DFT results

Calculations on the (100) surface of Ru5Ni (space group Pmn21) (6.8 Å film) with DFT-PBE yield a work function φ of 4.50 eV.
Calculations on the (110) InSn surface (space group No. 123) (11.7 Å thick film) with WC (remark: doubtful: it includes the strain energy of another functional's geometry) yield a surface energy σ of 0.56 J m⁻².
With hybrid DFT (HSE06), we obtain for a Ga substitutional on Si (site 1 of 2) in C2HfSi (space group No. 156) (dopant: Ga, 12.5%) (remark: doubtful) a theoretical largest eigenvalue gap in the neighborhood of the Fermi level of 1.450 eV and a total magnetic moment per cell of 1 μB.
Calculations on the (100) B27 SiTi surface (6.5 Å thick film) with DFT-PBE yield a surface energy σ of 2.28 J m⁻².